orthorhombic barium hexafluorozirconate (BaZrF$_6$) (Cmme, no. 67), chlorine-for-fluorine substitution (3-fold site), 1 of 24 replaced
functional: HSE06
calculated largest energy gap near the Fermi level: 6.915 eV
calculated energy separation between the highest filled and lowest empty states: 6.915 eV

orthorhombic silver tricyanomethanide (AgC$_4$N$_3$) (Ima2, no. 46)
functional: evGW0@r2SCAN
calculated largest energy gap near the Fermi level: 6.057 eV
calculated energy separation between the highest filled and lowest empty states: 6.057 eV

In3Ga6As8Te (Cm), middle pair
functional: HSE06
calculated largest energy gap near the Fermi level: 0.520 eV
calculated energy separation between the highest filled and lowest empty states: 0.000 eV

Sr3Bi2 (R-3c), neutral Bi vacancy, 30-atom cell
functional: HSE06
calculated largest energy gap near the Fermi level: 0.449 eV
calculated energy separation between the highest filled and lowest empty states: 0.000 eV
net magnetic moment of the simulation cell (spin only): 1 μ_B
maximum spin magnetic moment on a single atom: 0.030 μ_B